DFT results

| crystal | space group | theory | result |
|---|---|---|---|
| Sc₂Hf₂C₃ | C2/m, monoclinic | r²SCAN | volume 14.6 Å^3/atom |
| Y₅Ge₃O | P6₃/mcm, hexagonal | r²SCAN | unscreened intraband plasma energy 1.74 eV; minimum Drude plasma frequency over polarization directions 1.67 eV; energy of the lowest-lying plasmon 14.72 eV; solar absorptance at zero transmittance 56 %; visible light transmission (VLT) through a 10 nm film 33 %; spectral width of the hyperbolic regime 0.00 eV |
| PdAuO₂ | C2/m, monoclinic | r²SCAN | elastic tensor component C46 -1.3 GPa |
| BaSiN2 | Cmce | r²SCAN | a-axis hole mass mh,a 0.67 m0; mh* along c 0.72 m0; hole effective mass along b 5.5 m0 |
| LaAuS₂ | Pc, monoclinic | r2SCAN+rVV10 | CBM effective mass 0.58 m0 |
| AmCu2 | P6/mmm | r²SCAN | unscreened plasma frequency 3.40 eV; Fermi velocity vF (rms) 3.85 ×10⁵ m/s; figure of merit ρ0λ 17.4 ×10⁻¹⁶ Ω m²; plasma frequency along the direction where it is lowest 2.68 eV; largest intraband plasma frequency 3.71 eV; resistivity scaling figure of merit ρλ for the best axis 15.0 ×10⁻¹⁶ Ω m² |
| MgPtAg2 | P4/mmm | r²SCAN | unscreened intraband plasma energy 6.03 eV; minimum Drude plasma frequency over polarization directions 5.46 eV; −ε′/ε″ (633 nm) 1.1; solar absorptance at zero transmittance 29 %; visible light transmission (VLT) through a 10 nm film 36 %; spectral width of the hyperbolic regime 0.00 eV |
| BaCaTe₂ | R3̄m, rhombohedral | r2SCAN+rVV10 | electron effective mass in the ab plane 0.38 m0; effective electron mass in the c direction 0.37 m0 |
| CsNpF₄ | Pnma, orthorhombic | r2SCAN+U | average Bader volume of Cs 31.9 Å3; average Bader volume of Np 18.0 Å3; average Bader volume of F 14.2 Å3 |
| Ag₂BiScSe₄ | P2/m, monoclinic | r²SCAN | calculated smallest direct gap including spin–orbit coupling (SOC) 1.02 eV |
| Ca₅PbSe₆ | C2/m, monoclinic | r2SCAN+rVV10 | effective hole mass along a direction tilted 13° from the normal to the b–c plane 1.6 m0; hole effective mass along b 2.2 m0; mh at 13° to [001] 4.0 m0 |
| Ac4AgO7 | C2/m | r²SCAN | electric field gradient Vzz at Ag 16.1 ×10²¹ V/m²; asymmetry parameter of the electric field gradient at Ag 0.35 |
| HfIr₃Ga₂ | P4/mmm, tetragonal | r²SCAN | density of states at the Fermi level with spin-orbit coupling 0.23 per eV per atom |
| Pd₆GaSb₂ | P6̄2m, hexagonal | r²SCAN | optical reflectivity R at 450 nm 53 %; optical reflectivity R at 550 nm 61 %; optical reflectivity R at 633 nm 60 %; optical reflectivity R at 650 nm 59 % |
| Ca3Ir4Ge4 | Immm | r²SCAN | number of 5d electrons per iridium atom in filled states 8.3; occupied Ir 5d band center relative to the Fermi level -2.65 eV; number of 4s electrons per germanium atom in filled states 1.5; occupied Ge 4s band center relative to the Fermi level -9.24 eV; number of 4p electrons per germanium atom in filled states 3.1; occupied Ge 4p band center relative to the Fermi level -3.59 eV |
| Sc₆Ge₂As₃Te | C2/m, monoclinic | r²SCAN | density of states at the Fermi level with spin-orbit coupling 0.29 per eV per atom |